With DFT-r2SCAN, we obtain for a neutral Pd vacancy (site 3 of 4) in YNb2Pd9 (space group I4/mmm) (24-atom cell, from the pure elements) a formation energy of 1.87 eV.
With SCAN+rVV10, we obtain for neutral antisite Sc on the Y sublattice in B1 Br5 Sc2 Y2 (space group C2/m, #12) (pure-element reservoirs, 30-atom supercell) (remark: doubtful: it includes the strain energy of another functional's geometry) a formation energy of 0.29 eV.
Calculations on a neutral Mg vacancy in Mg1 O2 Zn1 (space group I-42d, #122) (biaxially strained by +0.75% in the (001) plane, supercell of 32 atoms, pure-element chemical potentials) with MACE-MPA-0 (machine-learned potential) yield a formation energy of 6.99 eV.
Calculations on a neutral As vacancy in As1 Mn2 P1 (space group Pmn2_1, #31) (pure-element reservoirs, 32-atom supercell) with DFT-PBEsol yield a formation energy of 3.01 eV.
With DFT-HSE06, we obtain for neutral antisite Se on the Al sublattice in Al1 In1 Se2 (space group R3m, #160) (pure-element reservoirs, 28-atom supercell) (remark: doubtful: it includes the strain energy of another functional's geometry) a formation energy of 3.96 eV.
Calculations on a neutral W vacancy (6-fold site) in Ag1 O8 W2 Y1 (space group C2/m, #12) (pure-element reservoirs, 24-atom supercell) with optPBE-vdW (remark: doubtful: it includes the strain energy of another functional's geometry) yield a formation energy of 11.87 eV.
With r²SCAN+rVV10, we obtain for a neutral interstitial C atom in Co2 Cu5 Pt1 (space group Cmmm, #65) (pure-element reservoirs, 32-atom supercell) (remark: doubtful: it includes the strain energy of another functional's geometry) a formation energy of 1.17 eV.
With DFT-r2SCAN, we obtain for a neutral vanadium vacancy in F3 V1 (space group Pm-3m, #221) (F-rich limit, 32-atom supercell) (remark: doubtful) a formation energy of -7.24 eV.
Calculations on a neutral Pt vacancy in Ge1 Mg1 Pd1 Pt1 (space group F-43m, #216) (pure-element reservoirs, 32-atom supercell) with DFT-PBEsol (remark: doubtful) yield a formation energy of 0.78 eV.
Calculations on a neutral S vacancy (site 2 of 4) in S4 Te2 Zr3 (space group P3m1, #156) (pure-element reservoirs, 36-atom supercell) with DFT-r2SCAN (remark: doubtful: it includes the strain energy of another functional's geometry) yield a formation energy of 4.13 eV.
Calculations on a neutral native Sn interstitial in Bi1 Mg6 Sn5 (space group C2/m, #12) (pure-element reservoirs, 24-atom supercell) with DFT-r2SCAN yield a formation energy of 1.55 eV.
With DFT-r2SCAN, we obtain for neutral antisite In on the Al sublattice in Al1 In3 P2 Sb2 (space group Fmm2, #42) (pure-element reservoirs, 32-atom supercell) a formation energy of 0.43 eV.
With DFT-PBEsol, we obtain for a neutral B vacancy in B2 Co1 La1 Ru1 (space group I-4m2, #119) (pure-element reservoirs, 25-atom supercell) a formation energy of 2.55 eV.
Calculations on a neutral O vacancy (site 5 of 5) in AgSe2O5 (space group P-1) (32-atom cell, from the pure elements) with rVV10 yield a formation energy of 1.52 eV.
With MACE-MPA-0+D3(BJ) (machine-learned potential), we obtain for a neutral P vacancy (site 8 of 8) in Al4 Ga1 In3 P8 (space group P3m1, #156) (pure-element reservoirs, 48-atom supercell) a formation energy of 3.43 eV.
Calculations on neutral antisite Al on the Ag sublattice (site 3 of 3) in Ag4 Al1 In3 Sr2 (space group P-4m2, #115) (pure-element reservoirs, 30-atom supercell) with DFT-r2SCAN yield a formation energy of -0.02 eV.
With optPBE-vdW, we obtain for neutral antisite Si on the Zn sublattice (4-fold site) in Ba3 Si4 Zn4 (space group Immm, #71) (pure-element reservoirs, 33-atom supercell) (remark: doubtful: it includes the strain energy of another functional's geometry) a formation energy of 0.60 eV.
Calculations on a neutral Sc vacancy in LaScPd6 (space group P4/mmm) (32-atom cell, from the pure elements) with rVV10 (remark: doubtful: it includes the strain energy of another functional's geometry) yield a formation energy of 4.57 eV.
With DFT-HSE06, we obtain for neutral antisite In on the As sublattice (site 2 of 2) in As2 In6 N3 P1 (space group Cm, #8) (pure-element reservoirs, 36-atom supercell) (remark: doubtful: it includes the strain energy of another functional's geometry) a formation energy of 2.25 eV.
Calculations on a neutral Au vacancy (next to 5 In and 3 Sn) in Au4 In4 Sb1 Sn3 (space group P1, #1) (pure-element reservoirs, 36-atom supercell) with DFT-PBEsol yield a formation energy of 1.00 eV.
With SevenNet-l3i5 (machine-learned potential), we obtain for a neutral Bi vacancy in ZrBi (space group P213) (32-atom cell, Zr-rich) a formation energy of 1.14 eV.
With optB88-vdW, we obtain for a neutral Ti vacancy in Ni1 Si2 Ti1 V2 (space group R-3m, #166) (pure-element reservoirs, 24-atom supercell) (remark: doubtful: it includes the strain energy of another functional's geometry) a formation energy of 3.59 eV.
With MACE-MPA-0 (machine-learned potential), we obtain for a neutral Si vacancy (site 3 of 7) in Si13C (space group Imm2) (28-atom cell, C-rich) a formation energy of 2.77 eV.
With DFT-HSE06, we obtain for a neutral Ni vacancy in Ag1 Al4 Co1 Ni2 (space group P4/mmm, #123) (pure-element reservoirs, 32-atom supercell) (remark: doubtful: it includes the strain energy of another functional's geometry) a formation energy of 1.59 eV.
Calculations on a neutral interstitial H atom in Co1 Ge2 Ni3 Si2 (space group Amm2, #38) (pure-element reservoirs, 32-atom supercell) with AM05 (remark: doubtful: it includes the strain energy of another functional's geometry) yield a formation energy of 0.56 eV.
Calculations on a neutral I vacancy (site 2 of 2) in I4 Mo1 O1 Tl1 (space group P1, #1) (pure-element reservoirs, 28-atom supercell) with rVV10 (remark: not the ground state) yield a formation energy of 1.88 eV.
With DFT-PBEsol, we obtain for neutral antisite As on the Zr sublattice in half-Heusler ZrIrAs (space group F-43m, #216) (pure-element reservoirs, 48-atom supercell) a formation energy of 2.38 eV.
Calculations on a neutral native Te interstitial in Pt2 Te3 (space group R-3c, #167) (Te-rich limit, 30-atom supercell) with DFT-r2SCAN yield a formation energy of 2.51 eV.
Calculations on a neutral C vacancy (next to 3 Si and 1 Sn) in C3 Ge3 Si4 Sn2 (space group P1, #1) (pure-element reservoirs, 24-atom supercell) with MS0 (remark: doubtful: it includes the strain energy of another functional's geometry) yield a formation energy of 0.30 eV.
With DFT-r2SCAN, we obtain for a neutral O vacancy (next to 1 Ca and 3 In) in CaInO2Cl (space group C2/m) (30-atom cell, from the pure elements) a formation energy of 4.37 eV.
With r²SCAN+SOC, we obtain for a neutral native Ca interstitial in Ca3 In8 Mg3 (space group C2/m, #12) (pure-element reservoirs, 28-atom supercell) (remark: doubtful: it includes the strain energy of another functional's geometry) a formation energy of 1.69 eV.
With DFT-PBEsol, we obtain for neutral antisite La on the Ga sublattice (4-fold site) in Ga3 In1 La2 Ni4 (space group P-4m2, #115) (pure-element reservoirs, 30-atom supercell) a formation energy of 1.04 eV.